Calculations on Cu2LiSc2 (#139) with r2SCAN+rVV10 yield a formation energy of -0.07 eV/atom.
With hybrid DFT (HSE06), we obtain for PdPt5Ta4 (#123) a formation energy of -0.68 eV/atom.
With PET-OMAD-S (machine-learned potential), we obtain for AsIn7P3Sb3 (#44) a formation energy of 0.02 eV/atom.
With rVV10, we obtain for C6H8B2O4 (#2) a formation energy of -0.78 eV/atom.
With PET-OMAD-S (machine-learned potential), we obtain for PtTi7 (#225) a formation energy of -0.19 eV/atom.
Calculations on AuSe4W2 (#227) with r2SCAN+rVV10 yield a formation energy of 0.09 eV/atom.
Calculations on CoTaTe5 (#63) with hybrid DFT (HSE06) (remark: doubtful: it includes the strain energy of another functional's geometry) yield a formation energy of -0.28 eV/atom.
With PET-MAD-S 1.6 (machine-learned potential), we obtain for La3S4 (#166) (remark: doubtful: it includes the strain energy of another functional's geometry) a formation energy of -2.39 eV/atom. Experimentally, La3S4 (I-43d) has a formation enthalpy of -2.48 eV/atom (298 K).